Calculated properties

## thermal ALD of Ru on Ru(10-15) from Ru(acac)2(CO)2, then O3, then H2, doses: 10 Pa for 2 s then 100 Pa for 10 s then 100 Pa for 10 s, with 5 s purges, acac: acetylacetonate
a mean-field microkinetic model on rev-vdW-DF2 (worse than guessing on published processes) results
remark: this model missed its lab check; every site acts as a step edge in the model; the precursor already loosens a ligand as it lands; the model has no sink for the precursor's carbon, so any that stays limits growth; self-limited growth
net Ru atom uptake per ALD cycle at 200 °C: 1.8 atoms/nm²
net Ru atom uptake per ALD cycle at 300 °C: 2.5 atoms/nm²
net Ru atom uptake per ALD cycle at 400 °C: 2.5 atoms/nm²